DFT results

Formula & Theory & Calculated band gap [eV] \\
\hline
1T-tantalum disulfide & vdW-DF3-opt2 & 0.0 \\